Relaxed structures from a DFT study of Rh on Pt's site in Pt (Fm-3m)

They can include metastable forms and reference structures, such as a clean host or a free molecule. Learned potentials proposed many of the starting structures, and made any amorphous part.

A periodic cell (Pt107Rh, net moment 32.5 μB), relaxed in r2SCAN:
108
Lattice="0 0 11.821 11.821 0 0 0 11.821 0" pbc="T T T"
Pt 0.003 0 0
Pt 3.937 0 0
Rh 7.881 0 0
Pt 1.97 1.972 0
Pt 5.924 1.957 0
Pt 9.838 1.957 0
Pt 3.942 3.939 0
Pt 7.881 3.943 0
Pt 11.819 3.939 0
Pt 1.97 5.91 0
Pt 5.909 5.91 0
Pt 9.852 5.91 0
Pt 3.942 7.882 0
Pt 7.881 7.878 0
Pt 11.819 7.882 0
Pt 1.97 9.849 0
Pt 5.924 9.864 0
Pt 9.838 9.864 0
Pt 1.97 0 1.972
Pt 5.924 0 1.957
Pt 9.838 0 1.957
Pt 3.945 1.967 1.967
Pt 7.881 1.957 1.957
Pt 11.816 1.967 1.967
Pt 1.97 3.939 1.97
Pt 5.914 3.936 1.967
Pt 9.848 3.936 1.967
Pt -0.001 5.91 1.97
Pt 3.942 5.91 1.97
Pt 7.881 5.91 1.972
Pt 1.97 7.882 1.97
Pt 5.914 7.885 1.967
Pt 9.848 7.885 1.967
Pt 3.945 9.854 1.967
Pt 7.881 9.864 1.957
Pt 11.816 9.854 1.967
Pt 3.942 0 3.939
Pt 7.881 0 3.943
Pt 11.819 0 3.939
Pt 1.97 1.97 3.939
Pt 5.914 1.967 3.936
Pt 9.848 1.967 3.936
Pt 3.942 3.938 3.938
Pt 7.881 3.939 3.939
Pt 11.819 3.938 3.938
Pt 1.97 5.91 3.939
Pt 5.911 5.91 3.939
Pt 9.85 5.91 3.939
Pt 3.942 7.883 3.938
Pt 7.881 7.882 3.939
Pt 11.819 7.883 3.938
Pt 1.97 9.851 3.939
Pt 5.914 9.854 3.936
Pt 9.848 9.854 3.936
Pt 1.97 0 5.91
Pt 5.909 0 5.91
Pt 9.852 0 5.91
Pt -0.001 1.97 5.91
Pt 3.942 1.97 5.91
Pt 7.881 1.972 5.91
Pt 1.97 3.939 5.91
Pt 5.911 3.939 5.91
Pt 9.85 3.939 5.91
Pt -0.001 5.91 5.91
Pt 3.941 5.91 5.91
Pt 7.881 5.91 5.91
Pt 1.97 7.882 5.91
Pt 5.911 7.882 5.91
Pt 9.85 7.882 5.91
Pt 7.881 9.849 5.91
Pt -0.001 9.851 5.91
Pt 3.942 9.851 5.91
Pt 3.942 0 7.882
Pt 7.881 0 7.878
Pt 11.819 0 7.882
Pt 1.97 1.97 7.882
Pt 5.914 1.967 7.885
Pt 9.848 1.967 7.885
Pt 3.942 3.938 7.883
Pt 7.881 3.939 7.882
Pt 11.819 3.938 7.883
Pt 1.97 5.91 7.882
Pt 5.911 5.91 7.882
Pt 9.85 5.91 7.882
Pt 3.942 7.883 7.883
Pt 7.881 7.882 7.882
Pt 11.819 7.883 7.883
Pt 1.97 9.851 7.882
Pt 5.914 9.854 7.885
Pt 9.848 9.854 7.885
Pt 1.97 0 9.849
Pt 7.881 5.91 9.849
Pt 5.924 0 9.864
Pt 9.838 0 9.864
Pt 3.945 1.967 9.854
Pt 7.881 1.957 9.864
Pt 11.816 1.967 9.854
Pt 1.97 3.939 9.851
Pt 5.914 3.936 9.854
Pt 9.848 3.936 9.854
Pt -0.001 5.91 9.851
Pt 3.942 5.91 9.851
Pt 1.97 7.882 9.851
Pt 5.914 7.885 9.854
Pt 9.848 7.885 9.854
Pt 3.945 9.854 9.854
Pt 7.881 9.864 9.864
Pt 11.816 9.854 9.854
